{"compound": "cubic CuRb₂SbCl₆", "space_group": "Fm3̄m, cubic", "system": "121Sb Mössbauer spectrum", "method": "r2SCAN+rVV10", "isomer shift against InSb (Sb) [mm/s]": -10.04, "quadrupole coupling (Sb) [mm/s]": 0.00}